1. BaGd2S4 (space group Pnma), at 600 K: r²SCAN+rVV10 κ-weighted median phonon group velocity for transport along the most conductive direction 1.8 km s⁻¹, median lifetime of the phonons responsible for heat conduction along the easiest heat-flow direction 5.1 ps
2. AuF (gold(I) fluoride) (space group #62): r²SCAN+rVV10 rms vibrational amplitude of gold along a single axis at T = 0 K 0.032 Å, rms vibrational amplitude of fluorine along a single axis at T = 0 K 0.063 Å
3. BaSrAs₆ (space group #8), negative charge carriers (e⁻): r²SCAN+SOC (remark: The undoped crystal's own electrons and holes change the coefficient by 10 μV/K or more up to 10²⁰ per cm³ at 300 K, up to 10²⁰ at 600 K and up to 10²⁰ at 900 K, and the second set's often at heavier doping and lower temperature too. Those values, of which some even have their sign reversed, hang on the overlap, and on giving electrons and holes the same relaxation time. r2SCAN can close a real gap. HSE06 gives these bands a gap of 0.03 eV) maximum power factor per unit relaxation time (PF/τ) at 300 K 10 ×10¹⁰ W/(m K² s), maximum power factor per unit relaxation time (PF/τ) at 600 K 31 ×10¹⁰ W/(m K² s), maximum power factor per unit relaxation time (PF/τ) at 900 K 53 ×10¹⁰ W/(m K² s)
4. Ca2GaTaO6 (space group P21/c): r²SCAN E_hull 0.0 meV/atom, cohesive energy 6.25 eV per atom, ρ 6.18 g cm⁻³, energy of formation including the spin-orbit interaction -3.046 eV per atom
5. CaAg₂Ge₂ (space group #139): r²SCAN superconducting Tc (mu* = 0.10) 0.00 K, superconducting Tc (mu* = 0.16) 0.00 K
6. FeAlTeO₆ (space group #163): r²SCAN+U and HSE06 static k value 15.3
7. In₂SbP (space group #122), negative charge carriers (e⁻): HSE06+SOC max. power factor/τ (Seebeck magnitude ≥ 100 μV/K, T = 900 K) 4.5 ×10¹⁰ W/(m K² s)
8. K₂NaInP₂ (space group #72): r²SCAN+rVV10 rms vibrational amplitude of potassium along a single axis at T = 0 K 0.068 Å, rms vibrational amplitude of sodium along a single axis at T = 0 K 0.068 Å, rms vibrational amplitude of indium along a single axis at T = 0 K 0.041 Å, rms vibrational amplitude of phosphorus along a single axis at T = 0 K 0.056 Å
9. BaLu₂O₄ (space group #62), negative charge carriers (e⁻): r²SCAN+SOC maximum power factor per unit relaxation time (PF/τ) at 300 K 4.0 ×10¹⁰ W/(m K² s), maximum power factor per unit relaxation time (PF/τ) at 600 K 11 ×10¹⁰ W/(m K² s), maximum power factor per unit relaxation time (PF/τ) at 900 K 20 ×10¹⁰ W/(m K² s)
10. BaGa4Se7 (space group Pc): r²SCAN+rVV10 and r²SCAN (remark: signs depend on the cell's orientation) piezoelectric coefficient e11 -0.38 C/m2, piezoelectric coefficient e12 0.04 C/m2, piezoelectric coefficient e13 0.14 C/m2, piezoelectric coefficient e15 0.02 C/m2, piezoelectric coefficient e24 -0.09 C/m2, piezoelectric coefficient e26 -0.05 C/m2
11. Sb4Te3 (space group R-3m): r²SCAN+rVV10 Sb phonon band center 94 cm-1, Te phonon band center 88 cm-1
12. Tl₂CO₃ (thallium(I) carbonate) (space group #12), negative charge carriers (e⁻): r²SCAN+SOC max. power factor/τ (Seebeck magnitude ≥ 100 μV/K, T = 300 K) 7.2 ×10¹⁰ W/(m K² s), max. power factor/τ (Seebeck magnitude ≥ 100 μV/K, T = 600 K) 24 ×10¹⁰ W/(m K² s)
13. δ-dinickel silicide, temp. 600 K: r²SCAN cubic anharmonic force as a percentage of the harmonic force at classical thermal displacements 26, percentage contribution of four-phonon processes to the scattering of heat-carrying phonons 15, tunnelling contribution as a percentage of thermal conductivity 20
14. Cu2SiS3 (space group Imm2): r²SCAN+SOC (remark: The undoped crystal's own electrons and holes change the coefficient by 10 μV/K or more up to 10¹⁹ per cm³ at 600 K and up to 10²⁰ at 900 K, and the second set's often at heavier doping and lower temperature too. Those values, of which some even have their sign reversed, hang on the gap, and on giving electrons and holes the same relaxation time. r2SCAN usually makes a gap too narrow. HSE06 gives these bands a gap of 1.14 eV) ratio of electrical conductivity to relaxation time at 300 K without doping 0.0017 ×10¹⁸ per Ω m s, ratio of electrical conductivity to relaxation time at 600 K without doping 0.23 ×10¹⁸ per Ω m s, ratio of electrical conductivity to relaxation time at 900 K without doping 1.4 ×10¹⁸ per Ω m s
15. BaSi7P10 (space group P1), at 600 K: r²SCAN intragranular κ_lat along the a axis (grain size 100 nm) 1.9 W/(m K), lattice contribution to the thermal conductivity along b within one grain of size 100 nm 1.5 W/(m K), intragranular κ_lat along the c axis (grain size 100 nm) 1.4 W/(m K)
16. BaH2SiP4O14 (space group P-1), electrons: r²SCAN+SOC Seebeck coefficient α for a doping density of 1e+18/cm³ at 600 K -506 uV/K, Seebeck coefficient α for a doping density of 1e+19/cm³ at 600 K -310 uV/K, Seebeck coefficient α for a doping density of 1e+20/cm³ at 600 K -134 uV/K